{"formula": "manganese rhodium antimonide Mn2Rh3Sb", "sg": "P-3m1", "xc": "r²SCAN", "formation energy from the elements [eV per atom]": -0.51}